ordered Na0.5Li1.5BeF4 (space group Ima2)
functional: DFT-r2SCAN
net moment: 0.00 μB per atom

Sr5Ti8Sn3O24 (space group Pmm2)
functional: DFT-r2SCAN
net moment: 0.00 μB per atom

SiC (space group Pnnm)
functional: DFT-HSE06
net moment: 0.00 μB per atom

lithium bismuth selenide (LiBiSe2) (space group Fd-3m)
functional: r²SCAN+rVV10
net moment: 0.00 μB per atom